First-principles data

InGaZnO4 (amorphous, quench rate = 3 K/ps), O atom (neighbours Ga at 1.90 Å (which has 4 O), Zn at 1.95 Å (4 O), In at 2.18 Å (5 O), In at 2.36 Å (6 O); 2.63 Å from the defect) at an O vacancy (charge 0; the missing O was bonded to 1 In, 1 Ga and 2 Zn; nearest metals Ga at 1.5 Å, Zn at 1.5 Å, In at 2.2 Å, Zn at 2.5 Å and Zn at 3.6 Å) | HSE06 ΔSCF on r²SCAN geometries (remark: not checked against measurements; a learned potential made the glass) | O 1s XPS binding energy shift vs. the mean over O atoms in the defect-free film: 0.38 eV